hydroxyl-terminated α-Al₂O₃(0001) at a bridging OH coverage of 15.3 nm⁻², surface Al atom (bonded to 5 O; 1.4 Å below the adsorbate-free surface's top heavy atom) beside the adsorbed product of the step O-MoF5* + H2O → O-MoF4(OH)* + HF (earlier: MoF6 binds at O-H and loses F as HF), adsorbed at a surface density of 0.73 × 10¹⁴ per cm²; r2SCAN on r2SCAN+rVV10 geometries (remark: the product may have lower forms); Bader charge of Al (ground state) 2.50 e; Bader charge of Al (with the core hole, counting its charge) 2.96 e
bare AlN (101̄0) substrate, surface Al atom (bonded to 3 N, and to Cl of the adsorbate; level with the adsorbate-free surface's top heavy atom; Al-N 1.79 to 1.92 Å, Al-adsorbate Cl 2.51 Å) beside reacted AlCl3 (split into AlCl2 (on Al and N) and Cl (on Al)), adsorbed at a surface density of 1.08 × 10¹⁴ per cm²; r2SCAN on r2SCAN+rVV10 geometries (remark: other products may be lower); Bader charge of Al (ground state) 2.38 e; Bader charge of Al (with the core hole, counting its charge) 2.53 e
bare NiAl (110) substrate, surface Al atom (bonded to 6 Ni and 2 Al, and to O of the adsorbate; 0.4 Å above the adsorbate-free surface's top heavy atom) beside intact adsorbed SiMe3(OMe), adsorbed at a surface density of 1.08 × 10¹⁴ per cm²; r2SCAN on r2SCAN+rVV10 geometries; Bader charge of Al (ground state) 1.68 e; Bader charge of Al (with the core hole, counting its charge) 0.30 e
bare RuAl(110), surface Al atom (bonded to 6 Ru and 2 Al, and to F of the adsorbate; 0.1 Å above the adsorbate-free surface's top heavy atom; one of 2 alike) beside intact adsorbed MoF6, coverage 1.00 per nm²; r2SCAN on r2SCAN+rVV10 geometries (remark: partly dissociated, with a bond stretched by over 18%; at best metastable, as a reacted form is lower); Bader charge of Al (ground state) 1.98 e; Bader charge of Al (with the core hole, counting its charge) 0.75 e
Al(111) (clean surface), surface Al atom (bonded to 9 Al, and to Hf of the adsorbate; 0.1 Å above the adsorbate-free surface's top heavy atom; one of 2 alike) beside intact adsorbed Hf(NMe2)4, adsorbed at a surface density of 0.91 × 10¹⁴ per cm²; r2SCAN on r2SCAN+rVV10 geometries; Bader charge of Al (ground state) -0.23 e; Bader charge of Al (with the core hole, counting its charge) -1.58 e
α-cristobalite SiO₂(101) with 4.9 Q³ silanols/nm², Al atom (bonded to O and 2 C, and to O of the surface) of intact adsorbed AlMe2(OiPr), adsorbed at a surface density of 0.61 × 10¹⁴ per cm²; r2SCAN on r2SCAN+rVV10 geometries; Bader charge of Al (ground state) 2.36 e; Bader charge of Al (with the core hole, counting its charge) 2.55 e; adsorbate's gain of Bader electrons with the core hole (which overstates the charge transfer) 0.13
aluminum interstitial in amorphous Ti₃₅Al₁₅N₅₀, optimized from starting points in the largest free-volume pockets, avg. over sites; r2SCAN (remark: a learned potential made the glass); Bader charge of Al (at the easiest hop's saddle) 2.15 e; Bader volume of Al (at the easiest hop's saddle) 6.1 Å³; magnetic moment of Al (at the easiest hop's saddle) 0.0 μB; distance from Al to its nearest atom (at the easiest hop's saddle) 1.80 Å